DFT results

Q: What does PET-MAD-S 1.6 (machine-learned potential) give for In4Al4P4SbAs3 (space group No. 160)?
A: The C44 is 27.98 GPa, the maximum phonon frequency at Γ (simulation cell) is 405.7 cm-1 and the alloy formation enthalpy from the R3m parent compounds InAlPAs and InAlPSb is 7.195 meV per atom.

Q: What does PET-MAD-S 1.6 (machine-learned potential) give for Cd2HgSeTe2 (space group No. 156)?
A: The C44 is 9.76 GPa, the Poisson's ratio νH in the Hill approximation is 0.367, the polycrystalline longitudinal sound velocity is 2.990 km s⁻¹, the transverse wave speed cT in a polycrystalline solid is 1.370 km s⁻¹ and the Debye temperature from elastic constants is 143.0 K.

Q: What does PET-OMat-S (machine-learned potential) give for the scandium indium nitride ScInN2 (space group No. 156)?
A: The C44 is 48.79 GPa.

Q: What does MACE-MPA-0 (machine-learned potential) give for MgZnSnGeO6 (space group R3)?
A: The C44 is 36.70 GPa, the maximum phonon frequency at Γ (simulation cell) is 618.5 cm-1, the alloy formation enthalpy from the R3 parent compounds MgZnSn2O6 and MgZnGe2O6 is 12.65 meV per atom, the Poisson's ratio νH in the Hill approximation is 0.309, the polycrystalline longitudinal sound velocity is 6.018 km s⁻¹ and the transverse wave speed cT in a polycrystalline solid is 3.161 km s⁻¹.

Task: estimate the SevenNet-0 (machine-learned potential) result for InAlO3 (space group R3).
Answer: C44 53.39 GPa and maximum phonon frequency at Γ (simulation cell) 647.8 cm-1

Task: estimate the PET-OMat-S (machine-learned potential) result for B3N2P (space group No. 156).
Answer: C44 201.2 GPa, Poisson's ratio νH in the Hill approximation 0.191, Vickers hardness (empirical model) 29.32 GPa, polycrystalline longitudinal sound velocity 12.45 km s⁻¹, transverse wave speed cT in a polycrystalline solid 7.700 km s⁻¹ and Debye temperature from elastic constants 1279 K

Q: What does MACE-MPA-0 (machine-learned potential) give for rh-In2O3?
A: The C44 is 60.37 GPa, the Poisson's ratio νH in the Hill approximation is 0.320, the polycrystalline longitudinal sound velocity is 5.801 km s⁻¹, the transverse wave speed cT in a polycrystalline solid is 2.984 km s⁻¹ and the Debye temperature from elastic constants is 420.6 K.

Task: estimate the PET-OMat-S (machine-learned potential) result for the scandium niobium cobalt antimonide ScNbCo2Sb2 (space group No. 160).
Answer: C44 84.08 GPa